Mg₃Zn₃SSe₂Te₃ (Pm)
functional: PBEsol0
remark: doubtful: it includes the strain energy of another functional's geometry
enthalpy of mixing ΔH_mix from the Pm end members Zn₆SSe₂Te₃ and Mg₆SSe₂Te₃: 14.36 meV per atom